Computed values

| Compound | Space group | Case | Method | Average nearest-neighbor outward relaxation at the defect site [angstrom] | Largest displacement of a host atom [angstrom] |
|---|---|---|---|---|---|
| HfAu$_2$ | I4/mmm | neutral Au$_{\mathrm{Hf}}$ defect, 27 atoms per supercell | r²SCAN | 0.035 | 0.062 |